Simulation summary

Task: estimate the ωB97M-V//ωB97X-D3(BJ) result for gaseous Rh(NO) (name: nitrosylrhodium).
Answer: Rh 5s character of the added electron's orbital in the geometry-optimised anion 65 %, N 2p character of the added electron's orbital in the geometry-optimised anion 6 %, Rh 4d character of the added electron's orbital in the geometry-optimised anion 4 %, excess-electron MO fraction outside the free atoms' occupied AO shells (optimized anion) 17 % and RMS radius of the excess-electron orbital in the relaxed anion 2.4 Å

Task: estimate the r2SCAN+rVV10 result for rutile TiO2 with 1 Al for Ti and 1 interstitial H in 8 formula units (lowest arrangement found, stress-free, space group P1, the ideal rutile cell's axes a ≤ b) (remark: this method missed its lab check; undoped rutile TiO2 comes out much too soft).
Answer: soft phonon frequency for polarization along a 128 cm⁻¹, soft-mode frequency ω$_{s}$ in the b direction 102 cm⁻¹, c-axis soft-mode frequency 109 cm⁻¹, proportion of the ionic dielectric response along a arising from the soft phonon 0.16, soft-mode dielectric strength normalised to the sum over all polar phonons (E ∥ b) 0.22 and fractional soft-mode contribution to ε$_{ion}$ along c 0.25

Task: estimate the PBEsol on r2SCAN geometries result for a Si atom occupying a C lattice site ($\mathrm{Si_{C}}$) in AlV$_{2}$C (#194) (remark: not checked against measurements).
Answer: defect formation energy of dissolved Si, carbon chemical potential from diamond, Si from its bulk 3.96 eV

Q: What does GGA-PBEsol give for interstitial B at the Σ5 (210)[001] symmetric tilt grain boundary in L12 Al3Sc (one solute atom per 1.12 nm²) (remark: not checked against measurements)?
A: The solute-induced change in the work of separation per solute atom in the Rice-Wang model, solute staying where cleavage leaves it (negative = embrittling) is 0.31 eV.

Task: estimate the ωB97M-V//ωB97X-D3(BJ) result for gaseous Al(SMe) (name: (methanethiolato)aluminium) (remark: not checked against measurements).
Answer: adiabatic electron affinity 0.20 eV

Q: What does r²SCAN give for Cu_Al–V_Al defect complex in Al$_{3}$Cu$_{2}$ (#164) (remark: this method missed its lab check on diffusion in compounds; its lowest form is Cu vacancy plus 2 × Cu on Al's site; a lower path may exist)?
A: The migration barrier in the basal plane is 1.13 eV, the activation energy for diffusion in the basal plane (formation + migration), stoichiometric crystal at 300 °C is 1.63 eV, the basal-plane migration barrier relative to the lowest metastable state on the path is 0.76 eV, the energy of the saddle point for in-plane (basal) diffusion above the unreconstructed defect configuration is 0.89 eV, the E$_{m}$ along c is 1.13 eV and the activation energy for diffusion along c (formation + migration), stoichiometric crystal at 300 °C is 1.63 eV.

Q: What does PBEsol on rescaled r2SCAN geometries give for the Mn-C pair (Mn on Cu's site and interstitial C) in Cu (Fm-3m) (108-site supercell) (remark: not checked against measurements; only an order of magnitude, with no vibrational entropy)?
A: The log10 of the equilibrium association constant K = [XY]/([X][Y]) in dilute solution at 100 °C (pair and free-solute concentrations per host atom) is 10.4 and the log10 of the equilibrium association constant K = [XY]/([X][Y]) in dilute solution at 400 °C (pair and free-solute concentrations per host atom) is 6.1.

Task: estimate the ωB97M(2) with measured sublimation enthalpies and rev-vdW-DF2's formation energy of the solid result for the reaction NbI5(g) + 2 SiCl4(g) + 13/2 H2(g) → NbSi2(s) + 8 HCl(g) + 5 HI(g) (remark: the same calculation in ωB97M-V missed its lab check).
Answer: Δ$_{r}$H(298 K) 6.88 eV

Task: estimate the PBE0-D3(BJ) result for gaseous SnCl2(NCMe) (NCMe: acetonitrile).
Answer: Sn-Cl bond length (central atom to ligand) 2.417 Å, Sn-N bond length (central atom to ligand) 2.507 Å, IAO atomic charge at the Sn centre 0.77 e and net Bader charge on the Sn center 1.26 e

Task: estimate the HSE06 on r2SCAN geometries result for a Ga atom (bonded to 4 O; 3.82 Å from the defect) at interstitial H (charge -1; as a hydroxyl; nearest metals Ga at 2.4 Å, Ga at 2.4 Å, Ga at 2.8 Å, Ga at 3.0 Å and Ga at 3.3 Å) in amorphous Ga$_{2}$O$_{3}$ (remark: such values missed their lab check; a learned potential made the glass; metals trap two of the electrons, and in HSE06 such forms are almost never as stable as charge +1; includes a lasting rearrangement of the glass).
Answer: C_Q (e²qQ/h) of ⁷¹Ga -21.8 MHz

Task: estimate the rev-vdW-DF2 result for Ru(0001)-adsorbed Si(CH$_{3}$)(OC(CF$_{3}$)(CHC(CF$_{3}$)(O))) (remark: this method missed its lab check).
Answer: ΔE$_{f}$ (references: CH$_{4}$(g), SiH$_{4}$(g), H$_{2}$O(g), HF(g), H$_{2}$(g)) 6.09 eV

Q: What does LAK on r2SCAN geometries give for a Zn atom (neighbours O at 1.97, 2.01, 2.01 and 2.05 Å; H at 1.76 Å; nearest metal Zn at 2.97 Å; 1.76 Å from the defect) at interstitial H (charge 0; as H on metal; nearest metals Zn at 1.8 Å, Zn at 2.4 Å, Zn at 2.4 Å, Zn at 2.7 Å and Zn at 3.1 Å) in amorphous InGaZnO_x (In/Ga/Zn molar ratio 1/1/2) (remark: a learned potential made the glass; the isotropic part lacks core polarization; this form is never the stable one in HSE06)?
A: The A$_{iso}$(⁶⁷Zn) is -61.8 MHz, the principal ⁶⁷Zn hyperfine coupling constant of smallest magnitude is -42.6 MHz, the intermediate-magnitude principal value of the ⁶⁷Zn hyperfine tensor is -65.0 MHz and the ⁶⁷Zn HFC tensor principal value of greatest magnitude is -77.9 MHz.

Q: What does r2SCAN+rVV10 give for a substrate-free Hf$_{0.5}$Zr$_{0.5}$O$_{2}$ film 4 cation layers thick, cut parallel to the (010) plane of the non-polar Pbcn crystal (clean slab, Hf and Zr on alternating planes, indexed to a 4.9 × 5.7 × 5.2 Å bulk cell) (remark: not checked against measurements)?
A: The mean cation q$_{Bader}$ (cation layer 1 from the higher-E$_{vac}$ face) is 2.60 e, the mean cation q$_{Bader}$ (cation layer 2 from the higher-E$_{vac}$ face) is 2.67 e, the mean cation q$_{Bader}$ (cation layer 3 from the higher-E$_{vac}$ face) is 2.67 e and the mean cation q$_{Bader}$ (cation layer 4 from the higher-E$_{vac}$ face) is 2.60 e.

Task: estimate the PBE0-D3(BJ)//ωB97X-D3(BJ) result for the entrance-channel complex of the gas-phase Ti(CH$_{3}$)Cl$_{3}$ + H → Ti(CH$_{3}$)Cl$_{2}$ + HCl abstraction (spin multiplicity 2) (remark: not checked against measurements).
Answer: H(298 K) − ΣH(free reactants, 298 K) -2.0 kJ/mol

Task: estimate the r²SCAN result for O trapped at a vacancy of Ti in TiN (Fm-3m) (O next to 3 Ti and 4 N, including the vacancy's formation, O taken from H2O with release of H2, removed Ti referred to the pure element) (remark: not checked against measurements).
Answer: solution energy E$_{sol}$ excluding zero-point energy 6.73 eV and zero-point-corrected energy of solution ΔE$_{sol}$ 6.53 eV

Q: What does HSE06 on r2SCAN geometries give for an O vacancy (charge +1; the missing O was bonded to 3 In and 1 Ga; nearest metals Ga at 1.5 Å, In at 1.9 Å, In at 2.3 Å, In at 2.9 Å and Ga at 3.7 Å) in amorphous In-Ga-Zn oxide (In:Ga:Zn = 3:2:1) (remark: not checked against measurements; a learned potential made the glass; this form is never the stable one in HSE06)?
A: The standard deviation of the complete electron paramagnetic resonance line shape from hyperfine coupling to indium, gallium and hydrogen nuclei is 95.5 mT, the overall ESR hyperfine broadening from In, Ga and H nuclei (standard deviation σ, single dominant nucleus excluded) is 37.9 mT and the fractional spin participation ratio in a supercell of approximately 170 atoms is 0.051.

Task: estimate the PBE0-D3(BJ) result for the gas-phase reaction Mo(CO)5(py) → Mo(CO)4(py) + CO (py: pyridine) (remark: this method missed its lab check).
Answer: BDE_298 159.7 kJ/mol and ΔS$_{rxn}$ at 298 K and 1 bar 171 J/(mol K)

Task: estimate the r²SCAN result for a-InGaZnO (In:Ga:Zn = 4:2:3) with one O atom replaced by N (site average) (remark: a learned potential made the glass; not checked against measurements, and a related check on crystals missed; the RPA puts such levels lower in energy).
Answer: (+/−) defect level below the bottom of the conduction band 0.58 eV

Task: estimate the rev-vdW-DF2//r2SCAN+rVV10 result for CF$_{3}$COOH on Si(100)(2×1) with a single OH and a single H on each dimer, the OH groups aligned on one side of the row (molecularly adsorbed at 0.85 per nm²) (remark: not checked against measurements; at best metastable, as a reacted form is lower in r2SCAN+rVV10).
Answer: adsorption energy, negative when adsorption is favourable -0.78 eV

Task: estimate the r2SCAN + a Boltzmann size-effect model result for ε-NiIn (P6/mmm) ((0001) top surface, current in that plane and perpendicular to [11-20], single crystal with fully diffuse surfaces) (remark: not checked against measurements; its bulk resistivity comes from a calculation that missed its lab check).
Answer: film resistivity ρ at t = 5 nm, T = 295 K 71.3 μΩ-cm, film resistivity ρ at t = 10 nm, T = 295 K 52.0 μΩ-cm and film resistivity ρ at t = 20 nm, T = 295 K 39.4 μΩ-cm

Task: estimate the ωB97M-V//ωB97X-D3(BJ) result for gaseous CH2(SiMe3)2 (name: bis(trimethylsilyl)methane).
Answer: ionization energy without geometry relaxation 9.63 eV and adiabatic ionization energy (AIE) 8.73 eV

Q: What does ωB97X-D3(BJ) give for gaseous GaMe(NMe2)⁺ (singlet, cation of: (dimethylamido)(methyl)gallium)?
A: The centre-to-ligand Ga–C distance is 1.904 Å, the r(Ga-N) is 1.749 Å and the θ(C–Ga–N) is 180 °.

Task: estimate the r2SCAN-D4/SMD//B3LYP-D4 result for the aqueous cleavage of the B-N bond of B(OH)2-NHBH2 (a cluster model of boron nitride) by OH⁻ (3 added explicit waters, c(etchant) = 1 mol/L, along the associative path) (remark: this method missed its lab check).
Answer: activation free energy at 25 °C (largest rise from the reactants or any earlier minimum) 70.2 kJ/mol and log10 of the per-bond transition state theory rate in s⁻¹ at 25 °C in 1 M etchant 0.5

Q: What does r2SCAN+rVV10 give for the reaction O-H* + O-WF5* → (O)2WF4* + HF (later ligand exchange; following O-H* + WF6 → O-WF5* + HF; the grafted W is bonded to one O of the surface) on a-SiO$_{2}$ surface, OH coverage 4.1 nm⁻² (A = 1.45 nm² per surface cell) (remark: one patch of a glass that a learned potential made)?
A: The ΔZPE‡ is -0.04 eV and the ZPE(separated products) − ZPE(initial state) is -0.10 eV.

Q: What does r2SCAN+rVV10 with PBEsol's Born charges and ε∞ give for perovskite BaSnO3 ((001) film at +1% biaxial strain, space group P4/mmm, pseudocubic axes a ≤ b, single domain at 0 K and fixed strain) (remark: not checked against measurements)?
A: The average static permittivity ⟨ε$_{s}$⟩ is 19.4, the out-of-plane static κ is 17.7, the ε$_{a}$(0) is 20.3, the static dielectric constant along b is 20.3 and the static permittivity parallel to the c axis is 17.7.

Task: estimate the RPBE//rev-vdW-DF2 result for the elementary reaction Ta(NH)I* + H* → Ta(NH)* + HI* on ε-TaN(10$\bar{1}$1) with N termination (remark: this method puts whole depositions too far uphill).
Answer: reaction energy relative to isolated adsorbed species, without coadsorbate interactions 2.86 eV

Task: estimate the RPBE//r2SCAN+rVV10 result for the reaction 2 N(surface) + 3 H2O(g) → 3 O(surface) + 2 NH3(g) on rearranged form of bare β-Si3N4(0001), after replacing 2 N by 3 O at 4.0 places per nm² (surface area of 1.50 nm² per cell) (remark: not checked against measurements; a rebuilt layer, which a real surface needn't reach; its edge-sharing tetrahedra may be unusually reactive).
Answer: mean energy of reaction for building up this coverage from zero -4.71 eV and interval-averaged reaction energy (coverage from 2.7/nm² to the current coverage) -4.68 eV

Q: What does r2SCAN-D4//ωB97X-D3(BJ) give for the gas-phase dissociative electron attachment e⁻ + SbHMe2 → SbHMe + CH3⁻ (remark: not checked against measurements)?
A: The reaction threshold energy from thermochemistry at 0 K is 2.37 eV.

Q: What does B3LYP-D4/C-PCM give for the second transition state in the aqueous oxidation of the Si-H bond of Si(SiH3)2F-H (a cluster model of silicon) by HO2⁻ (3 further explicit waters, etchant at 1 mol/L, multistep oxidation; at this point: H-O forms, Si-H breaks, O-O breaks and H transfer)?
A: The Si–H distance to the leaving group is 1.621 Å and the magnitude of the unstable-mode frequency is 720 cm⁻¹.

Task: estimate the PBEsol on r2SCAN geometries result for a Ru atom occupying an Al lattice site (RuAl) in AlTi$_{2}$N (#194) (remark: not checked against measurements).
Answer: heat of solution of ruthenium (references: bulk Ru and bulk Al) 0.69 eV

Q: What does HSE06 (partly with r2SCAN force constants) + T-matrix and Boltzmann transport give for Ge on C's site in 4H-SiC (P63mc) (4H polytype, hexagonal (h) C site, charge +1, 1 unpaired electron, no free-carrier scattering, 1e20 defects/cm³) (remark: the same calculation in r2SCAN missed its lab check on dopants that give free carriers; leaves out scattering by the defect's spin or reorientation; rough, as its electronic state depends on the k-points; the force constants are rough)?
A: The mean phonon-defect scattering rate at 2 THz (mass perturbation only) is 0.38 ns⁻¹, the mean phonon-defect scattering rate at 3 THz (mass perturbation only) is 2.4 ns⁻¹, the mean phonon-defect scattering rate at 4 THz (mass perturbation only) is 11 ns⁻¹, the mean phonon-defect scattering rate at 6 THz (mass perturbation only) is 180 ns⁻¹, the mean phonon-defect scattering rate at 8 THz (mass perturbation only) is 110 ns⁻¹ and the mean phonon-defect scattering rate at 12 THz (mass perturbation only) is 61 ns⁻¹.

Q: What does r2SCAN on r2SCAN+rVV10 geometries give for a surface O atom (bonded to 2 Zr, and to Hf of the adsorbate; 0.7 Å below the adsorbate-free surface's top heavy atom) beside the adsorbed product of the step O-H* + HfCl4 → O-HfCl3* + HCl on hydroxylated monoclinic ZrO2(001), with 7.5 bridging OH per nm² (coverage 0.93 per nm²) (remark: the product may have lower forms)?
A: The Q$_{Bader}$ of O (ground state) is -1.32 e and the net Bader charge of the core-ionized oxygen atom, core-hole charge included is -0.81 e.